Computed values

Within r2SCAN, trigonal Al2InN4Sc (P3m1) (remark: doubtful: it includes the strain energy of another functional's geometry) is found to have a ΔH_f of -1.18 eV/atom. URhGa5 (P4/mmm) was studied in LDA, where its ΔH_f equals -0.43 eV/atom. Within PET-OMat-S (machine-learned potential), rhombohedral ordered Hg0.25Cd0.75S (R3m) is found to have a ΔH_f of -0.52 eV/atom. Within r2SCAN, orthorhombic Nb2O8TiV (Cmmm) is found to have a ΔH_f of -2.93 eV/atom. cubic CoCu4Ta (F-43m) was studied in r2SCAN, where its ΔH_f equals 0.13 eV/atom. orthorhombic Na3PTe4 (Pmn21) was studied in PBEsol+D3(BJ) (remark: doubtful: it includes the strain energy of another functional's geometry), where its ΔH_f equals -0.40 eV/atom. Within r2SCAN+rVV10, stannite CuInMn2Se4 (remark: doubtful: it includes the strain energy of another functional's geometry) is found to have a ΔH_f of -0.72 eV/atom. monoclinic Co3Pt7 (C2/m) was studied in PBEsol, where its ΔH_f equals -0.06 eV/atom. Within HSE06, tetragonal Au2Br5K3 (I4/mmm) (remark: doubtful: it includes the strain energy of another functional's geometry) is found to have a ΔH_f of -1.04 eV/atom. Ag2ZnO4 (I41/a) was studied in rev-vdW-DF2 (remark: doubtful: it includes the strain energy of another functional's geometry), where its ΔH_f equals -0.52 eV/atom. Within MACE-MPA-0 (machine-learned potential), cubic BPt6Ti2 (Fm-3m) is found to have a ΔH_f of -0.62 eV/atom. Sc2InAuSe4 (P2/m) was studied in r2SCAN, where its ΔH_f equals -1.15 eV/atom.